First-principles data

rhombohedral niobium tungsten sulfide (NbW3S8) in No. 166 by BEEF-vdW (remark: doubtful: the cell and its end members may not have kept one structure) => energy of mixing from NbS2 and WS2 in the R-3m structure -10.17 meV/atom